DFT-r2SCAN gives B replacing O in Ge2La2OY2 (space group No. 139) (1 in 5) a substitution energy of 6.27 eV.
DFT-HSE06 predicts that As replacing Si in GeRhSi2Sr (space group No. 107) (1 in 10) has a substitution energy of -0.32 eV.
PET-OMat-S (machine-learned potential) predicts that Si substituting for Al in La4AgZn2Al (space group R-3m) (1 in 4) has a substitution energy of -0.54 eV.
MACE-MPA-0 (machine-learned potential) predicts that O replacing N in LaN2Rh2Sr (space group No. 115) (1 in 8) has a substitution energy of -2.54 eV.
PET-OMat-S+D3(BJ) (machine-learned potential) gives In replacing Hg in HgMgSe3Zn (space group No. 156) (1 in 4) a substitution energy of -0.40 eV.
DFT-r2SCAN predicts that Ti replacing Mn in Mn2Pt9Sn (space group No. 123) (1 in 4) has a substitution energy of -1.90 eV.
DFT-r2SCAN predicts that Br substituting for I (next to 1 Bi, 4 I, 4 O and 4 Y) in a sheet of YBiO2I2 (1 in 8) has a substitution energy of -0.59 eV.
SOGGA predicts that Al substituting for Zn in Sc4Co3Zn (space group P4/mmm) (1 in 4) (remark: doubtful: it includes the strain energy of another functional's geometry) has a substitution energy of -0.32 eV.